First-principles data

compound & space group & functional & density of states within about 0.2 eV of the Fermi level [states/eV per atom] \\
\hline
TaWInC & P-6m2 & r2SCAN+SOC & 0.426 \\